Simulation summary

According to HSE06-D3(BJ)//r2SCAN+rVV10 with a ωB97M-V cluster correction, the etch step (*O)3SiF + HF(g) + MeOH(g) → (*O)2SiF2 + *OH + CH3OH(g) (HF breaking the Si-O back bond, with MeOH as the proton's relay) on OH-terminated SiO2(101) (α-cristobalite, single silanols, 4.9 OH nm⁻²) (1.63 nm² surface cell) (remark: not checked against measurements) has a total binding energy of the two coadsorbed reactants relative to the free molecules and surface (negative if bound) of -1.37 eV, an overall reaction energy (isolated reactants to isolated products) of 0.20 eV and a reaction energy from separated reactants to adsorbed products of -0.41 eV.

At the transition-state theory with Eckart tunneling on r2SCAN-D4//ωB97X-D3(BJ) level, the gas-phase silylation InCp + SiH4 → In(SiH3) + CpH (remark: not checked against measurements) shows a log10 of the bimolecular rate constant in cm³/(molecule·s) at 100 °C (high-pressure limit) of -36.5, a log10 of the bimolecular rate constant in cm³/(molecule·s) at 200 °C (high-pressure limit) of -31.4, a log10 of the bimolecular rate constant in cm³/(molecule·s) at 300 °C (high-pressure limit) of -28.0 and a log10 of the bimolecular rate constant in cm³/(molecule·s) at 400 °C (high-pressure limit) of -25.5.